Calculated properties

* Sr2AgGa(010) slab [Amm2], 4.5 Å thick film: HSE06 (remark: doubtful: it includes the strain energy of another functional's geometry) surface formation energy 0.52 J m-2
* La2NiSb(010) slab [Pnma], 9.0 Å thick film: HSE06 (remark: doubtful: it includes the strain energy of another functional's geometry) surface formation energy 1.05 J m-2
* MnNi5 [Cmmm], (100) surface, 5.2 Å film: HSE06 (remark: doubtful: it includes the strain energy of another functional's geometry) surface formation energy 1.65 J m-2
* Ni3Si4(001) slab [C2/m], 9.0 Å thick film: r2SCAN surface formation energy 1.64 J m-2
* MgHfBi(100) slab [P4/nmm], 10.8 Å thick film: PBEsol surface formation energy 1.18 J m-2
* La2NBi [P4/nmm], (100) surface, 7.2 Å film: BEEF-vdW (remark: doubtful: it includes the strain energy of another functional's geometry) surface formation energy 0.87 J m-2
* Au8Ag3Ga2(110) slab [Cmmm], 20.9 Å thick film: BEEF-vdW (remark: doubtful: it includes the strain energy of another functional's geometry) surface formation energy 0.66 J m-2
* Au2Ag3 [Immm], (010) surface, 4.1 Å film: MS-B86bl (remark: doubtful: it includes the strain energy of another functional's geometry) surface formation energy 0.98 J m-2
* CaAuAl2(001) slab [Cmcm], 3.5 Å thick film: TM (remark: doubtful: it includes the strain energy of another functional's geometry) surface formation energy 1.46 J m-2
* Al2NP [Pmc21], (110) surface, 9.0 Å film: r2SCAN surface formation energy 0.95 J m-2
* ordered CdSe0.4Te0.6(100) slab [Imm2], 6.7 Å thick film: PBEsol surface formation energy 0.31 J m-2
* Na4UO5 [I4/m], (001) surface, 9.2 Å film: MACE-MPA-0 (machine-learned potential) surface formation energy 0.53 J m-2
* Fe3Co2Ni(110) slab [P4mm], 5.2 Å thick film: PET-OMat-S (machine-learned potential) surface formation energy 2.45 J m-2
* ScNi(110) slab [Pm-3m], 4.4 Å thick film: r2SCAN surface formation energy 1.35 J m-2
* Hg2NbF6(10-10) slab [P-31m], 4.3 Å thick film: r2SCAN surface formation energy 0.32 J m-2
* MgZn4S4Te [R3m], (11-20) surface, 3.9 Å film: r²SCAN+rVV10+SOC (remark: doubtful: it includes the strain energy of another functional's geometry) surface formation energy 0.44 J m-2